Simulation summary

crystal, symmetry, case, theory, result
hexagonal carborundum, P63mc, "B_i at the 90° Si-core Shockley partial in the basal plane, 4H polytype, Burgers vector 1/3⟨1-100⟩, line along ⟨11-20⟩, glide plane (0001), core structure: glide set, with the double-period reconstruction, one defect per 12.3 Å of line", r2SCAN meta-GGA, "B nearest-neighbour distance at the dislocation core (q = +1) 1.49 Å; net atomic charge of B at the dislocation core from Löwdin population analysis, charge state +1 -0.40 e; distance from the dislocation core center to the most stable site, q = +1 0.6 Å; excess Voronoi volume, in the undecorated dislocation core, of the lowest-energy site for defect charge +1 7.9 %"
hexagonal cobalt metal, P63/mmc, "B in an interstitial site at an edge ⟨a⟩ dislocation on the prismatic plane, dislocation with 1/3⟨11-20⟩ Burgers vector on the (1-100) slip plane, line sense along [0001], supercell length 8.2 Å per defect along the line", RPBE, "distance between B and its closest neighboring atom in the bulk 1.91 Å; Löwdin charge of B in the bulk -1.14 e; Hirshfeld-projected atomic moment of boron at a bulk site, away from the dislocation 0.08 μ_B"